First-principles data

Task: estimate the ωB97M-V/SMD//B3LYP-D4 result for the HF-induced splitting of the Si–N bond in a water-solvated silicon nitride cluster (SiF₃-N(SiH₃)₂) (explicit solvation by 4 further H2O, 1 mol dm⁻³ etchant, by an associative mechanism) (remark: this method missed its lab check).
Answer: electronic energy of the third intermediate (an adduct) with respect to the isolated reactants -110.3 kJ mol⁻¹, ΔE_elec of TS4 (Si–N cleavage) vs. separated reactants -86.7 kJ mol⁻¹ and E_elec(PC) rel. to isolated reactants -97.0 kJ mol⁻¹